DFT results

DD-PBE0 on HSE06 geometries gives Be on C's site next to N on C's site in C (Fd-3m) (charge +1, spin 1, about C3v symmetry, nucleus: N with 3 C at 1.51 Å and 1 Be at 1.59 Å, part of the defect, 2.75 Å from the atom with the most spin) a ¹⁴N isotropic hyperfine coupling constant of -1.30 MHz, an axial part b of the ¹⁴N hyperfine interaction (A∥ = a_iso + 2b) of -0.11 MHz, a ¹⁴N quadrupole coupling constant e²qQ/h of -4.92 MHz and an atomic spin population (Voronoi partitioning) of 0.008 electrons. HSE06 predicts that the Ti-C pair (Ti_In–C_O) in bixbyite In2O3 (Ia-3) (charge +2, spin 1/2, on the In site with 6 O at a mean 2.19 Å, about C1 symmetry, nucleus: C with 1 O at 1.37 Å, 1 Ti at 1.99 Å and 2 In at 2.40 to 2.46 Å, part of the defect and with the most spin) has a principal ¹³C hyperfine coupling constant of smallest magnitude of -2.58 MHz, an intermediate-magnitude principal value of the ¹³C hyperfine tensor of -12.0 MHz, a ¹³C hyperfine tensor eigenvalue with the largest absolute value of 138 MHz and a core-polarization contribution to the ¹³C isotropic hyperfine coupling constant of -57.6 MHz. HSE06 on r2SCAN geometries gives a Ga atom (neighbours O at 1.83, 1.87 and 1.89 Å; nearest metal Zn at 2.75 Å; 1.82 Å from the defect) with the most spin in its sphere at an O vacancy (charge +1; the missing O was bonded to 2 Ga and 1 Zn; nearest metals Ga at 1.8 Å, Zn at 1.9 Å, Ga at 2.2 Å, Ga at 2.7 Å and Zn at 3.3 Å) in amorphous Ga-Zn oxide (Ga:Zn = 2:1) (remark: a learned potential made the glass; this form is never the stable one in HSE06) a s-like net spin within the atom's PAW radius of 0.118 electrons, a np↑ − np↓ within the atomic PAW sphere of 0.120 electrons and a d spin density integrated over the atom's PAW sphere of 0.012 electrons. r2SCAN predicts that cadmium-doped wurtzite ZnS (4.17% of cation sites) (zero pressure, one Zn46Cd2S48 SQS) (remark: not checked against measurements) has a longitudinal acoustic velocity along c (open circuit) of 5.97 km/s.